Calculated properties

1. rhombohedral Co2PtNiAl4 in R-3m, Co_Ni^{0} center, 32-atom host supercell: PBEsol+DMFT largest lasting moment of a d shell in the paramagnet 0.446 μB, largest instantaneous moment of a d shell 1.375 μB
2. (10-11) rhombohedral La2CuAl6Si4 surface in R-3m, 3.6 Å thick film: r²SCAN density of states within about 0.2 eV of the Fermi level 0.491 states/eV per atom